Computed values

* Zr3SnN (Cmcm), Ge incorporated on the Sn sublattice (Ge_Sn), 1 out of 6: r2SCAN-L (remark: doubtful: it includes the strain energy of another functional's geometry) substitutional energy -0.53 eV
* In2Si2O7 (Fd-3m): B3PW91 calculated widest band gap in the vicinity of the Fermi level 3.978 eV, calculated energy gap between occupied and unoccupied states 3.978 eV